DFT results

Crystal; Space group; Case; Theory; Remark; DOS near EF (about ±0.4 eV) [states/eV per atom]
Nb2Pt2S7Br; Cm, #8; large pair separation; TPSS; doubtful: the average over energy may be far from the value at the Fermi level itself, and can even change the other way; 0.374
Pt2ZnGe; P2_1/m, #11; -; DFT-LDA; -; 0.285
Ta2MoMn; P4/mmm, #123; Nb atom occupying a Ta lattice site, 1/16 substitution; GGA-PBEsol; -; 0.639
Sc4IrNi2; R-3m; -; r2SCAN+SOC; -; 0.532
Ag14InSn; P4/mmm, #123; -; HSE; -; 0.249
Hf4Nb2C3N3; P2/m, #10; -; HISS; -; 0.219
TaNbC; P3m1, #156; neutral missing C atom, cell size N_atoms = 27; r²SCAN; -; 0.426
TaMoS3Se; R3m; Te substituting for Se, 1 in 4; OFR2; -; 0.381
TaNbRu6; I4/mmm; -; HSE; -; 0.873
ScHfPt4In2; P-6m2; -; HSE; -; 0.435
Zr6TiBi2; P-62m, #189; Hf atom occupying a Zr lattice site (14-fold site), x_Hf = 16.7%; r²SCAN; -; 0.714
LuCo3B2; P6/mmm, #191; neutral H interstitial, cell size N_atoms = 36; r2SCAN+rVV10; -; 0.508